Calculated properties

We ran HSE06 on r²SCAN geometries on an excess Sn atom in non-crystalline TiO$_{2}$ (charge +2, Fermi level at mid-gap, mean over cells' lowest sites) (remark: not checked against measurements; a learned potential made the glass) and found that its solution energy relative to a free tin atom is -4.79 eV. When a surface Ga atom (bonded to 3 As, and to N of the adsorbate; 0.2 Å below the adsorbate-free surface's top heavy atom) beside intact adsorbed SiMe3(NHSiMe3) on pristine GaAs(110) (coverage 0.74 per nm²) is calculated with r²SCAN ΔSCF on r²SCAN+rVV10 geometries (remark: its lab check passed, but had no case like this; its calibration, in a metal, may not carry over), the BE(Ga 2p3/2) relative to E$_{vac}$ of the surface prior to adsorption (single-line experimental calibration) is 1122.01 eV. We ran r²SCAN+rVV10 on one Cs atom on a free-standing trigonal-prismatic (1H) WSe$_{2}$ monolayer with two adjacent Se top-bottom pairs missing (where it lands) and found that its net atomic charge of Cs from Bader analysis is 0.86 e, its Hirshfeld spin population of Cs, N↑ − N↓ is 0.00 μ_B, its total magnetisation is 1 μ_B, its shortest Cs–Se interatomic distance is 3.68 angstrom and its shortest Cs–W interatomic distance is 4.05 angstrom. When [Au(C$_{2}$H$_{3}$N$_{3}$)(H$_{2}$O)$_{3}$]^3+ + C$_{2}$H$_{3}$N$_{3}$ <=> [Au(C$_{2}$H$_{3}$N$_{3}$)$_{2}$(H$_{2}$O)$_{2}$]^3+ + H$_{2}$O (aqueous) (ligand, in any protonation state: 1,2,4-triazole) is calculated with r²SCAN-D4/SMD//B3LYP-D4 with no outer waters (remark: the same calculation in ωB97M-V/SMD missed its lab check; the method's mean absolute error on like measurements is 10.1 log units), the decadic logarithm of the complexation constant at 25 °C is 13.2.